{"compound": "LaRhO3", "space_group": "Pnma, No. 62", "system": "Rh-on-La antisite, growth conditions most conducive to defect formation", "method": "r2SCAN with HSE06 band edges", "E_f(q = +1, E_F = E_VBM) [eV]": 2.77, "E_f(q = 0, E_F = E_VBM) [eV]": 1.81, "E_f(q = -1, E_F = E_VBM) [eV]": 3.38, "E_f(q = -2, E_F = E_VBM) [eV]": 5.69}